crystal & symmetry & case & theory & remark & result \\
\hline
TaSi$_{2}$ (tantalum silicide) & No. 180 & off-center O_Ta & r2SCAN & not checked against measurements & formation energy relative to that of O's most stable site (extreme Ta-rich limit, where a native defect costs no energy) 3.21 eV; formation energy relative to that of O's most stable site (extreme Si-rich limit, where a native defect costs no energy) 0.00 eV; formation energy relative to that of O's most stable site (chemical potentials midway between their two extremes) 0.34 eV \\
gaseous Ni(dmp)2 & - & dmp: 3-dimethylaminopropyl & PBE0-D3(BJ) & - & dipole moment 5.11 D; HOMO energy -4.61 eV; calculated HOMO-LUMO gap 4.25 eV; zero-point energy 886.9 kJ/mol; standard entropy at 298 K 502 J/(mol K); harmonic wavenumber of the strongest infrared band 3015 cm-1 \\